Simulation summary

Q: What does rMS-RPBEl give for rhombohedral Sn$_2$Pb$_3$S$_2$Se$_3$ (R3m, no. 160) (-1.5% biaxial strain parallel to (11$\bar{2}$0))?
A: The strain energy per atom is 2.994 meV per atom and the mean in-plane stress σ$_∥$ (positive = tensile) is -1.281 GPa.

Task: estimate the DFT-PBEsol result for rhombohedral ZnHg$_2$BeTe$_4$ (R3m, no. 160) (+2.4% equibiaxial strain in (10$\bar{1}$0), other strain components zero).
Answer: strain energy per atom 11.21 meV per atom and mean in-plane stress σ$_∥$ (positive = tensile) 2.397 GPa